Calculated properties

TaNb<sub>3</sub>Co<sub>4</sub>P<sub>4</sub> (space group Pm, No. 6) by PBEsol -> density of states within about 0.4 eV of the Fermi level 0.699 states/eV per atom, energy of mixing from TaCoP and NbCoP in the Pnma structure -1.365 meV/atom
Zr3O (space group P6322), Cr substituting for Zr, 1 in 18 by HSE06 (remark: doubtful: the cell isn't fully relaxed) -> density of states within about 0.4 eV of the Fermi level 0.450 states/eV per atom, spin polarisation near the Fermi level 3.68 %, net spin moment of the cell 3.05 μB, largest spin moment on one atom 3.659 μB
Mo3ReS6Se2 (space group Pmm2, no. 25), neutral vacant molybdenum site (VMo) (next to 2 S and 4 Se), calculated in a cell of 24 atoms by rev-vdW-DF2 -> density of states within about 0.4 eV of the Fermi level 0.590 states/eV per atom
LaRhBN (space group P4/nmm, No. 129), yttrium incorporated on the lanthanum sublattice (Y<sub>La</sub>), substituted fraction x = 1/8 by r²SCAN -> density of states within about 0.4 eV of the Fermi level 0.191 states/eV per atom
ZrTaSn<sub>2</sub>Se<sub>8</sub> (space group P2/m, No. 10) by rev-vdW-DF2 -> density of states within about 0.4 eV of the Fermi level 0.283 states/eV per atom
AlB2-type YB<sub>2</sub> (space group P6/mmm, No. 191), bismuth incorporated on the yttrium sublattice (Bi<sub>Y</sub>), substituted fraction x = 1/8 by TM -> density of states within about 0.4 eV of the Fermi level 0.303 states/eV per atom
CaLa2CBi (space group P4/mmm), B substituting for C, 25% B by HSE06 -> density of states within about 0.4 eV of the Fermi level 0.391 states/eV per atom
Nb<sub>4</sub>Mo<sub>3</sub>Rh (space group Pmmm, No. 47), manganese incorporated on the molybdenum sublattice (Mn<sub>Mo</sub>) (14-fold site), substituted fraction x = 1/12 by OFR2 -> density of states within about 0.4 eV of the Fermi level 0.676 states/eV per atom
infinite-layer CaCuO<sub>2</sub>, platinum incorporated on the calcium sublattice (Pt<sub>Ca</sub>), substituted fraction x = 1/8 by OFR2 -> density of states within about 0.4 eV of the Fermi level 0.301 states/eV per atom
HfGaAl (space group P4/nmm, No. 129), tin incorporated on the gallium sublattice (Sn<sub>Ga</sub>), substituted fraction x = 1/8 by optB88-vdW -> density of states within about 0.4 eV of the Fermi level 0.424 states/eV per atom
TaMnPt<sub>2</sub> (space group P4/mmm, No. 123), hafnium incorporated on the tantalum sublattice (Hf<sub>Ta</sub>), substituted fraction x = 1/8 by optB86b-vdW (remark: doubtful: the average over energy may be far from the value at the Fermi level itself, and can even change the other way) -> density of states within about 0.4 eV of the Fermi level 0.487 states/eV per atom, spin polarisation near the Fermi level -52.78 %
Sc4CS3 (space group Cmmm) by HISS -> density of states within about 0.4 eV of the Fermi level 0.234 states/eV per atom, shear modulus (Hill average) 88.56 GPa, Young's modulus (Hill average) 213.4 GPa, Poisson's ratio (Hill average) 0.205, longitudinal speed of sound in a polycrystal 8.072 km/s, transverse speed of sound in a polycrystal 4.916 km/s